Simulation summary

1. tetragonal Pd₃PtZn₄ intermetallic (space group I4/mmm): r2SCAN B_0 170 GPa